First-principles data

| Compound | Case | Method | Remark | Result |
|---|---|---|---|---|
| bare Ta(110) surface | surface Ta atom (bonded to 10 Ta, and to 2 C of the adsorbate; level with the adsorbate-free surface's top heavy atom; one of 2 alike) beside intact adsorbed hexafluoroacetylacetone (enol), coverage 0.81 per nm² | RPBE ΔSCF on r2SCAN+rVV10 geometries | its lab check passed, but had no case like this | core-level Ta 4f7/2 binding energy (from the Fermi level, calibrated to one measured line) 21.94 eV; core-level Ta 4f7/2 binding-energy shift (relative to the substrate's own line) 0.37 eV |
| bare θ-TaN(0001), ending in Ta | surface Ta atom (bonded to 3 N, and to O of the adsorbate; level with the adsorbate-free surface's top heavy atom) beside reacted EtOH (split into C2H5O (on Ta) and H (on Ta)), coverage 1.12 per nm² | r2SCAN ΔSCF on r2SCAN+rVV10 geometries | its lab check passed, but had no case like this; the surface is metastable, as it has a lower form; its calibration, in a metal, may not carry over; other products may be lower | core-level Ta 4f7/2 binding energy (from the Fermi level, calibrated to one measured line) 22.91 eV |
| a-Ta$_2$O$_5$ (4.7 OH/nm²) | surface Ta atom (bonded to 5 O, and to O of the adsorbate; 3.8 Å below the adsorbate-free surface's top heavy atom) beside intact adsorbed MeOH, coverage 0.79 per nm² | r2SCAN ΔSCF on r2SCAN+rVV10 geometries | its lab check passed, but had no case like this; one small patch, and a learned potential made the glass; the surface is metastable, as it has a lower form; its calibration, in a metal, may not carry over; less sure for a transition metal in a compound | core-level Ta 4f7/2 binding energy (from the vacuum level of the adsorbate-free surface, calibrated to one measured line) 30.88 eV |